DFT results

Cs2MnBr4 (space group I4/mmm) | r2SCAN (remark: not the ground state) | C33 32.72 GPa | C44 3.48 GPa | largest single-site spin moment (m_max) 4.637 μB | Voigt-Reuss-Hill Poisson ratio ν_VRH 0.322 | aggregate compressional wave velocity V_P 2.573 km s⁻¹ | isotropic aggregate V_S 1.319 km s⁻¹
AlCd₃Pt₄ (space group I4/mmm, #139) | r2SCAN | C33 233.4 GPa | C44 66.30 GPa | Voigt-Reuss-Hill Poisson ratio ν_VRH 0.344 | aggregate compressional wave velocity V_P 4.122 km s⁻¹ | isotropic aggregate V_S 2.013 km s⁻¹ | Debye characteristic temperature from elastic data 265.1 K
C₄MoSiTi₂ (space group P3m1, #156) | r2SCAN | C33 350.6 GPa | C44 43.93 GPa | Voigt-Reuss-Hill Poisson ratio ν_VRH 0.347 | aggregate compressional wave velocity V_P 7.956 km s⁻¹ | isotropic aggregate V_S 3.848 km s⁻¹ | Debye characteristic temperature from elastic data 557.7 K
CaGe₂PdRh (space group I4̄m2, #119) | PBEsol | C33 167.4 GPa | C44 50.85 GPa | Voigt-Reuss-Hill Poisson ratio ν_VRH 0.326 | aggregate compressional wave velocity V_P 4.720 km s⁻¹ | isotropic aggregate V_S 2.396 km s⁻¹ | Debye characteristic temperature from elastic data 306.1 K
Co₂NiW (space group P4/mmm, #123) | r2SCAN | C33 428.7 GPa | C44 182.6 GPa | Voigt-Reuss-Hill Poisson ratio ν_VRH 0.287 | aggregate compressional wave velocity V_P 6.083 km s⁻¹ | isotropic aggregate V_S 3.325 km s⁻¹ | Debye characteristic temperature from elastic data 490.5 K
Al4GaN5 (space group I-4m2) | r2SCAN | C33 302.8 GPa | C44 190.5 GPa | Voigt-Reuss-Hill Poisson ratio ν_VRH 0.244 | hardness (Vickers, empirical estimate) 19.55 GPa | aggregate compressional wave velocity V_P 9.927 km s⁻¹ | isotropic aggregate V_S 5.780 km s⁻¹
B₂KO₆Sb (space group R3̄, #148) | r2SCAN | C33 58.70 GPa | C44 21.94 GPa | Voigt-Reuss-Hill Poisson ratio ν_VRH 0.252 | aggregate compressional wave velocity V_P 5.690 km s⁻¹ | isotropic aggregate V_S 3.277 km s⁻¹ | Debye characteristic temperature from elastic data 466.1 K
Ir₃PtSi₄Zr₂ (space group P4̄m2, #115) | PBEsol | C33 287.1 GPa | C44 73.53 GPa | Voigt-Reuss-Hill Poisson ratio ν_VRH 0.370 | aggregate compressional wave velocity V_P 5.178 km s⁻¹ | isotropic aggregate V_S 2.351 km s⁻¹ | Debye characteristic temperature from elastic data 315.8 K
NbNi2Al (space group P4/mmm) | PBEsol | C33 271.6 GPa | C44 133.2 GPa | Voigt-Reuss-Hill Poisson ratio ν_VRH 0.305 | aggregate compressional wave velocity V_P 6.327 km s⁻¹ | isotropic aggregate V_S 3.350 km s⁻¹ | Debye characteristic temperature from elastic data 477.3 K; vs observed: NbNi2Al (Heusler, Fm-3m): Debye temperature = 280 K
LaCoIn6 (space group P4/mmm) | PBEsol | C33 99.95 GPa | C44 33.04 GPa | Voigt-Reuss-Hill Poisson ratio ν_VRH 0.298 | aggregate compressional wave velocity V_P 3.775 km s⁻¹ | isotropic aggregate V_S 2.024 km s⁻¹ | Debye characteristic temperature from elastic data 234.8 K
CoH₆NaZn (space group P312, #149) | PBEsol | C33 41.01 GPa | C44 9.64 GPa | Voigt-Reuss-Hill Poisson ratio ν_VRH 0.306 | aggregate compressional wave velocity V_P 4.651 km s⁻¹ | isotropic aggregate V_S 2.457 km s⁻¹ | Debye characteristic temperature from elastic data 393.0 K
Ta2PtNiCu2Al2 (space group P-4m2) | r2SCAN | C33 237.6 GPa | C44 73.26 GPa | Voigt-Reuss-Hill Poisson ratio ν_VRH 0.386 | aggregate compressional wave velocity V_P 4.762 km s⁻¹ | isotropic aggregate V_S 2.055 km s⁻¹ | Debye characteristic temperature from elastic data 285.5 K
F₆MnTl₂ (space group P3̄m1, #164) | r2SCAN | C33 39.14 GPa | C44 10.43 GPa | largest single-site spin moment (m_max) 2.576 μB | Voigt-Reuss-Hill Poisson ratio ν_VRH 0.355 | aggregate compressional wave velocity V_P 2.620 km s⁻¹ | isotropic aggregate V_S 1.241 km s⁻¹
AlHfTa (space group P6₃/mmc, #194) | PBEsol | C33 343.5 GPa | C44 63.37 GPa | Voigt-Reuss-Hill Poisson ratio ν_VRH 0.280 | aggregate compressional wave velocity V_P 4.624 km s⁻¹ | isotropic aggregate V_S 2.556 km s⁻¹ | Debye characteristic temperature from elastic data 324.4 K
Sc2InSe (space group P63/mmc) | r2SCAN | C33 127.7 GPa | C44 61.53 GPa | Voigt-Reuss-Hill Poisson ratio ν_VRH 0.256 | aggregate compressional wave velocity V_P 5.029 km s⁻¹ | isotropic aggregate V_S 2.879 km s⁻¹ | Debye characteristic temperature from elastic data 336.9 K
HfS₆Zr₂ (space group P3̄1m, #162) | r2SCAN+D3(BJ) | C33 38.62 GPa | C44 10.27 GPa | Voigt-Reuss-Hill Poisson ratio ν_VRH 0.221
Ba₂CN₂H₂ (space group P3̄m1, #164) | PBEsol | C33 70.73 GPa | C44 2.92 GPa | Voigt-Reuss-Hill Poisson ratio ν_VRH 0.399 | aggregate compressional wave velocity V_P 3.789 km s⁻¹ | isotropic aggregate V_S 1.554 km s⁻¹ | Debye characteristic temperature from elastic data 192.7 K
B₆ScV₂ (space group P6/mmm, #191) | HSE12 | C33 484.9 GPa | C44 267.2 GPa | Voigt-Reuss-Hill Poisson ratio ν_VRH 0.129 | aggregate compressional wave velocity V_P 11.57 km s⁻¹ | isotropic aggregate V_S 7.552 km s⁻¹ | Debye characteristic temperature from elastic data 1221 K
GeS₃Sn (space group P3̄1m, #162) | rev-vdW-DF2 | C33 36.73 GPa | C44 8.19 GPa | Voigt-Reuss-Hill Poisson ratio ν_VRH 0.295
Al₃MnNi₂ (space group P4/mmm, #123) | PBEsol | C33 191.1 GPa | C44 134.4 GPa | largest single-site spin moment (m_max) 2.071 μB | Voigt-Reuss-Hill Poisson ratio ν_VRH 0.276 | aggregate compressional wave velocity V_P 6.902 km s⁻¹ | isotropic aggregate V_S 3.840 km s⁻¹
Ti6Ge2Pt (space group P-62m), on the lattice of Ti6Ge2Si | PBEsol | C33 163.1 GPa | C44 89.61 GPa | Voigt-Reuss-Hill Poisson ratio ν_VRH 0.337 | aggregate compressional wave velocity V_P 5.724 km s⁻¹ | isotropic aggregate V_S 2.841 km s⁻¹ | Debye characteristic temperature from elastic data 379.2 K
In₃Ir₂RhZr₃ (space group P6̄2m, #189) | PBEsol | C33 161.3 GPa | C44 85.97 GPa | Voigt-Reuss-Hill Poisson ratio ν_VRH 0.346 | aggregate compressional wave velocity V_P 4.554 km s⁻¹ | isotropic aggregate V_S 2.209 km s⁻¹ | Debye characteristic temperature from elastic data 280.1 K
N₂Sc₃Sn (space group P6₃/mmc, #194) | PBEsol | C33 267.0 GPa | C44 90.47 GPa | Voigt-Reuss-Hill Poisson ratio ν_VRH 0.209 | aggregate compressional wave velocity V_P 7.142 km s⁻¹ | isotropic aggregate V_S 4.334 km s⁻¹ | Debye characteristic temperature from elastic data 582.6 K
CaC2-type barium peroxide | r2SCAN | C33 143.1 GPa | C44 31.41 GPa | Voigt-Reuss-Hill Poisson ratio ν_VRH 0.279 | aggregate compressional wave velocity V_P 4.819 km s⁻¹ | isotropic aggregate V_S 2.667 km s⁻¹ | Debye characteristic temperature from elastic data 346.9 K
OSeZn₂ (space group P4̄m2, #115) | PBEsol | C33 98.25 GPa | C44 35.53 GPa | Voigt-Reuss-Hill Poisson ratio ν_VRH 0.351 | aggregate compressional wave velocity V_P 4.845 km s⁻¹ | isotropic aggregate V_S 2.319 km s⁻¹ | Debye characteristic temperature from elastic data 306.7 K
Cs₂NaP (space group P6₃/mmc, #194) | BLYP+D3(BJ) | C33 15.20 GPa | C44 12.64 GPa | Voigt-Reuss-Hill Poisson ratio ν_VRH 0.263 | aggregate compressional wave velocity V_P 2.748 km s⁻¹ | isotropic aggregate V_S 1.558 km s⁻¹ | Debye characteristic temperature from elastic data 155.0 K
Pd₅SiTi (space group P4/mmm, #123) | r2SCAN | C33 287.1 GPa | C44 79.76 GPa | Voigt-Reuss-Hill Poisson ratio ν_VRH 0.322 | aggregate compressional wave velocity V_P 5.504 km s⁻¹ | isotropic aggregate V_S 2.819 km s⁻¹ | Debye characteristic temperature from elastic data 381.8 K
N₄Na₂TiW (space group I4̄, #82) | r2SCAN | C33 96.90 GPa | C44 48.67 GPa | Voigt-Reuss-Hill Poisson ratio ν_VRH 0.282 | aggregate compressional wave velocity V_P 5.167 km s⁻¹ | isotropic aggregate V_S 2.846 km s⁻¹ | Debye characteristic temperature from elastic data 385.2 K
ordered In₀.₈Ga₀.₂As (space group I4̄, #82) | r2SCAN | C33 88.71 GPa | C44 41.78 GPa | Voigt-Reuss-Hill Poisson ratio ν_VRH 0.276 | hardness (Vickers, empirical estimate) 4.800 GPa | aggregate compressional wave velocity V_P 4.315 km s⁻¹ | isotropic aggregate V_S 2.402 km s⁻¹
Al₄CoNiRu₂ (space group P4mm, #99) | HSE06 | C33 371.0 GPa | C44 122.8 GPa | Voigt-Reuss-Hill Poisson ratio ν_VRH 0.239 | aggregate compressional wave velocity V_P 7.136 km s⁻¹ | isotropic aggregate V_S 4.179 km s⁻¹ | Debye characteristic temperature from elastic data 596.3 K
F₆LiPtRb (space group P312, #149) | PBEsol | C33 42.98 GPa | C44 13.28 GPa | Voigt-Reuss-Hill Poisson ratio ν_VRH 0.311 | aggregate compressional wave velocity V_P 3.046 km s⁻¹ | isotropic aggregate V_S 1.596 km s⁻¹ | Debye characteristic temperature from elastic data 208.5 K
Sc4PtNi2Ga (space group R-3m) | PBEsol | C33 190.0 GPa | C44 40.28 GPa | Voigt-Reuss-Hill Poisson ratio ν_VRH 0.330 | aggregate compressional wave velocity V_P 5.031 km s⁻¹ | isotropic aggregate V_S 2.537 km s⁻¹ | Debye characteristic temperature from elastic data 332.1 K